formula, space group, case, theory, "closest manganese–boron distance, charge state +2 [Å]", "closest manganese–boron distance, charge state +1 [Å]", "closest manganese–boron distance, charge state 0 [Å]", "closest manganese–boron distance, charge state -1 [Å]", "closest manganese–boron distance, charge state -2 [Å]"
B4C, Cm, interstitial Mn, DD-RSH-CAM, 2.04, 2.04, 1.97, 1.92, 1.93